Crystal  Space group  Case  Method  Remark  Result
iron thiogallate (FeGa₂S₄)  P4̄2m  -  PET-OMat-S (machine-learned potential)  not the ground state  frequency of the lowest Γ-point optical mode (negative values denote imaginary frequencies) 94.89 cm-1
titanium(IV) selenide (TiSe₂)  -  two-dimensional crystal, on the lattice of TiS2  DFT (r2SCAN)  -  vacuum work function 5.33 eV
SrCu₂Ge₂  I4/mmm  -  rSCAN  doubtful: it includes the strain energy of another functional's geometry  E_form -0.39 eV atom⁻¹
CsO₃Cl  Pmn2₁  +4.5% biaxial strain in the (100) plane  PET-OMAD-S+D3(BJ) (machine-learned potential)  -  energy difference ΔE with respect to the unstrained lattice 6.167 meV per atom; half-trace of the in-plane stress tensor (compression negative) 1.079 GPa
ScNbPSe₂  R3m  on the lattice of ScNbPTe2  PBE+D3(BJ)  -  average distance from each atom to its closest neighbor 2.598 angstrom; mean distance d_avg of the 3 nearest atoms from the Se site 2.638 angstrom
zinc-blende iron mononitride  F4̄3m  +0.5% biaxial strain in the (001) plane  PET-OMat-S (machine-learned potential)  without LO-TO splitting  highest Γ-point phonon frequency 609 cm-1
GeSiP2O  Cc  -  DFT (PBEsol)  -  V/N 18.6 A^3/atom
CdSn₂Se₂Te  Imm2  -  MACE-MPA-0 (machine-learned potential)  -  V/N 28.1 A^3/atom
calcium metavanadate (CaV₂O₆)  C2/m  at 6 GPa  HSEsol  -  calculated smallest valence-to-conduction band gap at the same k-point 4.018 eV
Ga₄Ge  R3̄m  -  DFT (r2SCAN)  doubtful: the gap is so narrow that the bands may be inverted  me* 0.19 m_0
MgAg₂SiS₄  I4̄2m  -  DFT (PBEsol)  -  theoretical density 3.901 g/cc; average distance from each atom to its closest neighbor 2.272 angstrom
Fe₂PtNi  Pmm2  -1.5% biaxial strain in the (010) plane  CHGNet 0.3.0 (machine-learned potential)  -  energy difference ΔE with respect to the unstrained lattice 2.038 meV per atom; half-trace of the in-plane stress tensor (compression negative) -1.909 GPa
HfZrTi₂N₄  Pmmm  +2.4% biaxial strain in the (100) plane  DFT (PBEsol)  -  lattice parameter a 3.062 angstrom; lattice parameter b 4.489 angstrom; c lattice constant 6.365 angstrom; theoretical density 8.000 g/cc; average distance from each atom to its closest neighbor 2.199 angstrom; shortest Hf–neighbor distance in the first coordination shell 2.183 angstrom
MoCo  R3̄m  -  DFT (r2SCAN)  not the ground state; doubtful  energy difference ΔE with respect to the P4/mmm phase 183.1 meV per atom
Ag2Ni3Sn2  Cm  -4.5% biaxial strain in the (010) plane, other dimensions held  LAK  -  electronic DOS in a window of about ±0.2 eV centered on the Fermi energy 0.514 states/eV per atom
Pb₂NbSnO₆  P4/mmm  -  SevenNet-l3i5 (machine-learned potential)  -  E_form -1.64 eV atom⁻¹